Computed values

- HfMoWTiO8 [Pm]: DFT (PBE) (remark: doubtful: it includes the strain energy of another functional's geometry) mixing energy relative to HfW2TiO8 and HfMo2TiO8 in the P2/m structure -9.116 meV/atom